{"compound": "Fe3Co3Pt2Ni2", "space_group": "Pm", "system": "Cu on the Pt site (Cu_Pt) (14-fold site), 1 in every 6 substituted", "method": "DFT (PBEsol)", "lattice constant a [Å]": 6.340, "lattice constant b [Å]": 2.702, "lattice constant c [Å]": 6.823, "mean distance from the doped site to its 14 nearest neighbours [Å]": 2.691, "change in volume per atom [%]": -1.006}
{"compound": "Mg6MnGa2", "space_group": "P-62m", "method": "DFT (PBEsol)", "remark": "not the ground state", "transverse speed of sound in a polycrystal [km/s]": 2.993, "elastic Debye temperature [K]": 370.3}